* gas-phase ion-pair formation e⁻ + InH(OiPr) → In(OiPr)⁺ + H⁻ + e⁻: B2GP-PLYP-D3(BJ)//ωB97X-D3(BJ) (remark: not checked against measurements) 0 K thermochemical threshold energy 8.49 eV
* gas-phase dissociative ionization e⁻ + GeMeI3 → GeI3 + CH3⁺ + 2 e⁻: B2GP-PLYP-D3(BJ)//ωB97X-D3(BJ) (remark: not checked against measurements) 0 K thermochemical threshold energy 12.71 eV
* ion-pair production in the gas phase (e + SiOF(OH) → SiO(OH)⁺ + F⁻ + e): CCSD(T)//ωB97X-D3(BJ) (remark: not checked against measurements) 0 K thermochemical threshold energy 12.10 eV
* electron-impact cracking of GaF<sub>2</sub>I gas to GaF<sub>2</sub>⁺ + I + 2e⁻: ωB97M-V//ωB97X-D3(BJ) (remark: not checked against measurements) 0 K thermochemical threshold energy 12.09 eV
* gas-phase dissociative electron attachment e⁻ + SbHMe → SbH + CH3⁻: B2GP-PLYP-D3(BJ)//ωB97X-D3(BJ) (remark: not checked against measurements) 0 K thermochemical threshold energy 2.20 eV
* gas-phase dissociative electron attachment e⁻ + SiF3(NEt2) → SiF2(NEt2) + F⁻: ωB97M-V//ωB97X-D3(BJ) (remark: not checked against measurements) 0 K thermochemical threshold energy 3.68 eV
* gas-phase ion-pair formation e⁻ + Mo(NtBu)Me → MoMe⁻ + NtBu⁺ (rearranged) + e⁻: r²SCAN-D4//ωB97X-D3(BJ) (remark: not checked against measurements) 0 K thermochemical threshold energy 9.60 eV
* the gas-phase ion-pair formation e⁻ + ReCl → Re⁺ + Cl⁻ + e⁻: PBE0-D3(BJ)//ωB97X-D3(BJ) (remark: not checked against measurements; includes a large, rough spin-orbit shift; a ground state's spin is unsure) 0 K thermochemical threshold energy 7.48 eV
* Se(SiH<sub>3</sub>) + Cl⁺ + 2e⁻ channel in the electron ionization of gas-phase Se(SiH<sub>3</sub>)Cl: CCSD(T)//ωB97X-D3(BJ) (remark: not checked against measurements) 0 K thermochemical threshold energy 15.40 eV
* gas-phase dissociative electron attachment e⁻ + AlMe(NHMe) → AlMe + NHMe⁻: B2GP-PLYP-D3(BJ)//ωB97X-D3(BJ) (remark: not checked against measurements) 0 K thermochemical threshold energy 2.34 eV
* gas-phase dissociative ionization e⁻ + CoCp(CO)(NH3) → CoCp(CO)⁺ + NH3 + 2 e⁻: PBE0-D3(BJ)//ωB97X-D3(BJ) (remark: not checked against measurements; a ground state's spin is unsure) 0 K thermochemical threshold energy 7.79 eV
* polar dissociation of an isolated W(CO)<sub>4</sub>(N<sub>2</sub>) molecule to W(CO)<sub>4</sub>⁻ and N<sub>2</sub>⁺ by electron impact: B2GP-PLYP-D3(BJ)//ωB97X-D3(BJ) (remark: not checked against measurements) 0 K thermochemical threshold energy 14.69 eV
* electron-impact cracking of MoCl(CO)₅ gas to Mo(CO)₅⁺ + Cl + 2e⁻: B2GP-PLYP-D3(BJ)//ωB97X-D3(BJ) (remark: not checked against measurements) 0 K thermochemical threshold energy 10.88 eV
* gas-phase ion-pair formation e⁻ + Mg(allyl)2 → Mg(allyl)⁺ + allyl⁻ + e⁻: ωB97M-V//ωB97X-D3(BJ) (remark: not checked against measurements) 0 K thermochemical threshold energy 8.33 eV
* gas-phase dissociative ionization e⁻ + Co(MeCp)(CO) → Co(MeCp)⁺ + CO + 2 e⁻: PBE0-D3(BJ)//ωB97X-D3(BJ) (remark: not checked against measurements) 0 K thermochemical threshold energy 8.61 eV
* gas-phase dissociative ionization e⁻ + SiHMe → SiMe + H⁺ + 2 e⁻: r²SCAN-D4//ωB97X-D3(BJ) (remark: not checked against measurements) 0 K thermochemical threshold energy 16.68 eV
* electron-attachment-induced fragmentation of vapor-phase CrOCl into CrO⁻ and neutral Cl: r²SCAN-D4//ωB97X-D3(BJ) (remark: not checked against measurements; a ground state's spin is unsure) 0 K thermochemical threshold energy 3.15 eV
* the gas-phase dissociative electron attachment e⁻ + phenol → Ph + OH⁻: ωB97M-V//ωB97X-D3(BJ) (remark: not checked against measurements) 0 K thermochemical threshold energy 3.08 eV
* ion-pair production in the gas phase (e + SiF<sub>2</sub> → SiF⁺ + F⁻ + e): B2GP-PLYP-D3(BJ)//ωB97X-D3(BJ) (remark: not checked against measurements) 0 K thermochemical threshold energy 10.53 eV
* gas-phase dissociative electron attachment e⁻ + AlCl(NHtBu) → AlCl⁻ + NHtBu: r²SCAN-D4//ωB97X-D3(BJ) (remark: not checked against measurements) 0 K thermochemical threshold energy 2.06 eV
* gas-phase ion-pair formation e⁻ + Ti(vinyl)Cl3 → TiCl3⁻ + C2H3⁺ + e⁻: CCSD(T)//ωB97X-D3(BJ) (remark: not checked against measurements; a large triples correction) 0 K thermochemical threshold energy 9.38 eV
* the gas-phase ion-pair formation e⁻ + IrH(CO)3 → Ir(CO)3⁺ + H⁻ + e⁻: r²SCAN-D4//ωB97X-D3(BJ) (remark: not checked against measurements) 0 K thermochemical threshold energy 10.52 eV
* gas-phase dissociative electron attachment e⁻ + Hf(NH2)(NMe2)2 → Hf(NMe2)2 + NH2⁻: PBE0-D3(BJ)//ωB97X-D3(BJ) (remark: not checked against measurements) 0 K thermochemical threshold energy 3.79 eV
* polar dissociation of an isolated CoH(CO)<sub>2</sub> molecule to CoH(CO)⁻ and CO⁺ by electron impact: CCSD(T)//ωB97X-D3(BJ) (remark: not checked against measurements) 0 K thermochemical threshold energy 13.63 eV